With SCAN+rVV10, we obtain for Al4SeTe3Zr4 (space group I4mm, #107) (remark: doubtful: it includes the strain energy of another functional's geometry) a ΔH_mix relative to AlZrTe (P4/nmm) and AlZrSe (P4/nmm) of 11.07 meV per atom.
With DFT-r2SCAN, we obtain for a neutral O vacancy (VO) (site 3 of 4) in Hf2NbO8Ti (space group P1, #1) (36-atom supercell) a DOS near E_F (about ±0.4 eV) of 0.253 states/eV per atom, a spin polarisation near the Fermi level of 55.55 %, a total spin magnetic moment of the cell of 2.902 μ_B and a largest local spin magnetic moment μ_spin of 0.849 μ_B.
Calculations on Ru substituting for Fe in TiFeO4 (space group I-4m2) (1 in 5) with DFT-r2SCAN (remark: doubtful) yield a DOS near E_F (about ±0.4 eV) of 0.117 states/eV per atom, a spin polarisation near the Fermi level of 74.35 %, a total spin magnetic moment of the cell of 14 μ_B and a largest local spin magnetic moment μ_spin of 3.474 μ_B.
Calculations on the (11-20) surface of HgZnSSe (space group R3m) (8.1 Å film) with DFT-PBEsol yield an EA of 4.44 eV.
Calculations on a neutral F vacancy (VF) (site 1 of 3) in a sheet of F7In3Se (33-atom cell, chemical potentials of the pure elements) with DFT-HSE06 (remark: doubtful: it includes the strain energy of another functional's geometry) yield a formation energy of 4.80 eV.
Calculations on the (100) BeCdSe2 surface (space group Pmn2_1, #31) (9.7 Å thick) with DFT-PBEsol yield an E_surf of 0.35 J/m².
Calculations on a neutral Zn vacancy (VZn) in PtZn3 (space group Pm-3m, #221) (32-atom supercell) with DFT-HSE06 yield a DOS near E_F (about ±0.4 eV) of 0.258 states/eV per atom.
Calculations on RhCu4Zn5 (space group P4/mmm) with DFT-r2SCAN yield an a of 2.972 Å, a unit-cell parameter c of 14.29 Å, a density ρ of 8.998 g/cc, a mean distance to the closest neighbouring atom of 2.535 Å and a shortest interatomic contact of 2.523 Å.